Calculated properties

An O vacancy holding one H (charge 0; as H on metal; the missing O was bonded to 1 In, 1 Ga and 2 Zn; nearest metals Ga at 2.0 Å, Zn at 2.2 Å, In at 2.3 Å, Zn at 2.4 Å and In at 3.5 Å) in am-InGaZnO4 was studied in LAK on r2SCAN geometries (remark: not checked against measurements; a learned potential made the glass; it may ionize in a larger cell; this form is never the stable one in HSE06), where its overall ESR hyperfine broadening from In, Ga and H nuclei (standard deviation σ) equals 141.7 mT, its rms width of the whole ESR spectrum from In, Ga and H hyperfine coupling with the dominant nucleus omitted equals 20.0 mT and its unpaired-spin participation ratio relative to the cell size (about 170 atoms) equals 0.026.
Within DFT (LDA), a parallel bilayer of WSi2N4 in AbBcBbA BcCaCcB stacking (under a vertical pressure of 2 GPa, sites lettered from the bottom, anions in capitals) (remark: not checked against measurements) is found to have an absolute VBM position (referenced to the vacuum above) of -5.062 eV and a CBM energy referenced to the top-surface vacuum level of -3.263 eV.
Within RPBE on rescaled r2SCAN geometries, phosphorus trapped by the iridium vacancy in iridium oxide (IrO2) (No. 136) (remark: not checked against measurements) is found to have a log₁₀(N_vac/N_host) for a trapped P fraction of 0.5 at T = 100 °C of -77.3, a log₁₀(N_vac/N_host) for a trapped P fraction of 0.5 at T = 400 °C of -43.0 and a log₁₀(N_vac/N_host) for a trapped P fraction of 0.5 at T = 800 °C of -27.2.
the reactant complex of the gas-phase abstraction MoH2(EtCp)2 + NH2 → MoH(EtCp)2 + NH3 (doublet) was studied in PW6B95-D3(BJ)//ωB97X-D3(BJ) (remark: not checked against measurements), where its ΔH_298 with respect to the isolated reactants equals -14.4 kJ mol⁻¹.
An O atom (bonded to 2 Hf at 1.92 to 1.93 Å with an angle of 135°; 1.2 Å from the defect's centre; 2.5 Å into the amorphous HfSiO4 from the interface) at an O vacancy (charge 0; 2.8 Å into the amorphous HfSiO4 from the interface) in a stack of HfSiO4/Si(001) stack was studied in PBEsol ΔSCF on HSE06 geometries (remark: atoms' shifts narrowly missed their lab check; one small model of the interface; includes a wider rearrangement of the stack; atoms move off their sites), where its O 1s core-level shift relative to the same atom in the defect-free structure equals -0.74 eV, its initial-state component of the O 1s CLS vs. the same atom in the defect-free cell equals -0.52 eV and its final-state component of the O 1s CLS vs. the same atom in the defect-free cell equals -0.22 eV.
the reaction Al(dmap)Cl2* → Al(dmap)Cl* + Cl* on Al-terminated Ni2Al3(10-11) (dmap: 1-dimethylamino-2-propoxide) was studied in RPBE//rev-vdW-DF2, where its ETS − EIS, with the adsorbed reactant as initial state equals 0.08 eV and its transition-state energy referenced to the vapor-phase reactant equals -0.64 eV.
Within RPBE//rev-vdW-DF2, the reaction IrCp(CO)2* → Ir(CO)2* + (Cp)* on Ir(111) precovered with 5.6 NH per nm² (1.61 nm² cell) (remark: the layer has a lower arrangement that the search missed; the barrier may be too high, as the path starts above the reactants' lowest state; counts from the reactant's rearranged layer; the top may be too high, as its layer is in a higher form than the reactant's; the search may have missed a lower arrangement of the layer; no saddle was found on the path) is found to have a barrier along the proposed path, relative to the gas-phase reactant of 2.02 eV.
Within r2SCAN with HSE06 band edges, Co on Ti's site in anatase TiO2 (I41/amd) (in the growth that favours it most, with chemical potentials relative to the elements of -1.77 eV for Co and -7.8 eV for Ti) (remark: not checked against measurements) is found to have an E_form at the VBM (q = +4) of -1.58 eV, an E_form at the VBM (q = +3) of -0.53 eV, an E_form at the VBM (q = +2) of 0.20 eV, an E_form at the VBM (q = +1) of 0.88 eV, an E_form at the VBM (q = 0) of 1.90 eV and an E_form at the VBM (q = -2) of 6.12 eV.
Within DFT-HSE06, an osmium atom occupying a hafnium lattice site in monoclinic hafnium oxide (No. 14) (charge +1, spin 3/2, about C1 symmetry) is found to have a sum of Hf atomic spin populations of 0.05 electrons, a sum of O atomic spin populations of 0.82 electrons and a sum of Os atomic spin populations of 2.13 electrons.
Within LDA on r2SCAN+rVV10 geometries, the Pt(111)/wz-AlN(0001)/Pt(111) heterostructure under short-circuit conditions (8 cation planes thick, fcc Pt strained to fit the film, abrupt single-domain model, with 2/3 N added for each outermost cation at its top interface, polarized toward the top interface) (remark: not checked against measurements; an electrode reconstructed; an electrode reconstructed in the reference capacitor; includes any change in the interface's reconstruction) is found to have an energy change on adding nitrogen to the stoichiometric interface from N2 at 0 K, no correction applied of 0.63 eV per N added.
Within r2SCAN+rVV10 with HSE06 band edges, Au on Sb's site in orthorhombic Sb2Se3 (Pnma) (on the 4c site with 6 Se neighbours at a mean 2.95 Å, in the growth that favours it most, with chemical potentials relative to the elements of -0.17 eV for Au and -0.71 eV for Sb) (remark: not checked against measurements) is found to have an E_form at the VBM (q = +4) of 0.11 eV, an E_form at the VBM (q = +3) of 0.57 eV, an E_form at the VBM (q = +2) of 0.47 eV, an E_form at the VBM (q = +1) of 1.04 eV, an E_form at the VBM (q = 0) of 0.70 eV and an E_form at the VBM (q = -1) of 1.36 eV.
Within G0W0@ωB97X-D3(BJ)//ωB97X-D3(BJ), gaseous AlMe(OSiH3) (name: methyl(siloxo)aluminium) (remark: not checked against measurements) is found to have a binding energy of occupied level 1 counted down from the HOMO, degenerate levels counted once of 7.8 eV, a binding energy of occupied level 2 counted down from the HOMO, degenerate levels counted once of 11.4 eV, a binding energy of occupied level 3 counted down from the HOMO, degenerate levels counted once of 11.5 eV, a binding energy of occupied level 4 counted down from the HOMO, degenerate levels counted once of 11.6 eV, a binding energy of occupied level 5 counted down from the HOMO, degenerate levels counted once of 12.0 eV and a binding energy of occupied level 6 counted down from the HOMO, degenerate levels counted once of 13.6 eV.
Within RPBE on r2SCAN geometries, vacancy-mediated indium diffusion in AlTa2C (No. 194) (on Al's site, paired with a vacancy of Al) (remark: the same calculation in r2SCAN missed its lab check; diffusion in real samples may be far faster) is found to have a Q with thermal equilibrium vacancies (relative to bulk Al) of 3.23 eV.
Within DFT-r2SCAN, an O atom (bonded to 2 In and 2 Zn; 3.75 Å from the defect) at an O vacancy with one H 2.6 Å away (charge -1; as H on metal; the missing O was bonded to 3 In; the metals nearest to the vacant site are In at 1.7 Å, In at 1.8 Å, In at 2.3 Å, In at 3.1 Å and Ga at 3.4 Å) in non-crystalline In–Ga–Zn oxide with [In]:[Ga]:[Zn] = 2:1:1 (remark: such values missed their lab check; a learned potential made the glass; it may ionize in a larger cell; metals trap two of the electrons, and in HSE06 such forms are almost never as stable as charge +1) is found to have a ¹⁷O quadrupole coupling C_Q (eQV_zz/h) of 0.94 MHz and a quadrupolar asymmetry parameter ηQ of 0.65.
Within TASK on r2SCAN geometries, InN (P63mc) with Si on 2.78% of the In sites (8.9×10²⁰ cm⁻³) (periodic array of neutral dopants, at the undoped r2SCAN lattice, no spin-orbit coupling) (remark: not checked against measurements) is found to have a number of conduction-band electrons per donor of 1.
the reaction SiH2I2* → SiH2I* + I* on Si-terminated tetragonal WSi2(112) precovered with 12.9 O per nm² (1.24 nm² cell) was studied in optB88-vdW//rev-vdW-DF2 (remark: the same calculation in rev-vdW-DF2 missed its lab check on clean surfaces' barriers; the surface itself rearranges; may include a further rebuilding of the surface; only an estimate, as no saddle converged), where its activation energy of the reverse reaction from the separately adsorbed products equals 1.80 eV and its transition-state energy referenced to the vapor-phase reactant equals 0.59 eV.
the aqueous cleavage of the Ga-N bond of Ga(OH)F(H2O)-NHGa(OH)2(H2O) (a cluster model of GaN) by HF (3 further explicit waters, etchant at 1 mol/L, a path on which the metal first binds the new group) was studied in LC-ωPBE-D3(BJ)/SMD//B3LYP-D4 (remark: this method missed its lab check; includes the metal's uptake of water; the metal may hold too few waters; forms with a further bridge, which can be much lower, were left out), where its free energy of the pre-reaction complex with respect to the isolated reactants at 25 °C equals -9.5 kJ mol⁻¹, its ΔG of TS1 for Ga-F bond formation at 25 °C with respect to the separate reactants equals 10.4 kJ mol⁻¹, its relative Gibbs energy ΔG of the intermediate (bond uncleaved, incoming non-water group bound to the metal, 25 °C, separated reactants as zero) equals -18.1 kJ mol⁻¹, its G_rel(TS2) at 25 °C (Ga–N bond rupture, isolated reactants = 0) equals 47.7 kJ mol⁻¹ and its relative Gibbs energy of the post-reaction complex (25 °C, separated reactants as zero) equals -32.9 kJ mol⁻¹.
Within r2SCAN ΔSCF, a scandium atom occupying a silicon lattice site complexed with a boron atom occupying a silicon lattice site in 4H-silicon carbide (No. 186) (4H polytype, charge 0, on the Si site with 4 C at 1.88 to 1.89 Å, atom: B with 4 C at 1.61 to 1.84 Å, part of the defect) (remark: such values missed their lab check, which had only other elements) is found to have a B 1s XPS chemical shift vs. B on the Si site (q = -1) of 0.75 eV, a B 1s BE shift due to initial-state effects, relative to the B-on-Si defect at q = -1 of 0.64 eV and a final-state relaxation contribution to the B 1s BE shift (reference: B on the Si sublattice at charge -1) of 0.11 eV.
Within PBE0-D3(BJ)/SMD//B3LYP-D4, Si–O bond cleavage in SiF3-OSn(OH)3 (tin silicate cluster model) by HF in aqueous solution (3 further explicit waters, etchant at 1 mol/L, associative path) (remark: this method missed its lab check; the change with temperature is unreliable; the metal has fewer neighbors than in many solids, so may react far more easily than its film; the metal may hold too few waters; forms with a further bridge, which can be much lower, were left out) is found to have a log10 of the reaction rate per bond in 1/s from the Eyring equation at 80 °C with 1 M etchant of 8.8.
The reaction PH2C(CH3)3(g) → PHC(CH3)3* + H* (dissociative adsorption; PHC(CH3)3 goes to the Al atom and H to the As atom) at two bonded surface atoms (bare Al and bare As) on bare AlAs (110) surface (1.36 nm² cell) was studied in transition-state theory on RPBE//r2SCAN+rVV10 (remark: r2SCAN+rVV10 missed its lab check on barriers), where its log10(kf/s⁻¹) at 400 °C starting from the adsorbed pre-reaction complex equals 3.3, its log10(kf/s⁻¹) at 550 °C starting from the adsorbed pre-reaction complex equals 5.1 and its log10(kf/s⁻¹) at 700 °C starting from the adsorbed pre-reaction complex equals 6.3.
Within DFT-r2SCAN, S on O's site in beta-Ga2O3 (C2/m) (on the O site with 3 Ga neighbours at a mean 1.91 Å, net spin 0 μB at charge +2 and 1 μB at charge +1) (remark: one charge is never the lowest (negative U); one vibration describes it poorly; the host also self-traps holes; from an extrapolated curve; such barriers missed their lab check, and real ones can be far lower) is found to have a Marcus barrier height for hole trapping at the defect with charge +1 of 0.20 eV.
A Zr atom (bonded to 6 O at 1.93 to 2.37 Å; 4.1 Å from the defect's centre; 2.5 Å into the amorphous Hf0.5Zr0.5O2 from the interface) at an O vacancy (charge 0; 5.6 Å into the amorphous Hf0.5Zr0.5O2 from the interface) in a stack of a-Hf0.5Zr0.5O2-coated a-SiO2 was studied in DFT-HSE06 (remark: one small model of the interface; includes a wider rearrangement of the stack), where its IAO atomic charge of zirconium in the electronic ground state equals 1.63 e.
Within rev-vdW-DF2, the band of the C-H stretch of CH bonded to three Si (one mode per cell) at the reacting site before the step Cl* + H* → HCl(g) (at the two atoms of one dimer (Si-Cl and C-H)) on otherwise clean Si(001)-(2×1) surface (2.4 nm² cell) is found to have a harmonic wavenumber of 2912 cm^-1.
the cleavage of the Si–N bond by aqueous HF2⁻ in the SiF3-NHSi(CH3)3 cluster model of SiCN (3 further explicit waters, etchant at 1 mol/L, associative path) was studied in r2SCAN-D4/SMD//B3LYP-D4 (remark: this method missed its lab check; ωB97M-V's Si-N barriers are far below those from measured etch rates), where its Gibbs free energy barrier at 25 °C (largest rise from the reactants or any preceding minimum) equals 33.1 kJ mol⁻¹ and its log10 of the reaction rate per bond in 1/s from the Eyring equation at 25 °C with 1 M etchant equals 7.0.